DFT results

1T-TiSSe (P3m1), atomically thin sheet, 3-layer slab; rVV10; cleaving energy: 0.45 J m-2
MgHgSe2 (R3m), (11-20) surface, 4.3 Å film; PBEsol; ionization potential: 5.87 eV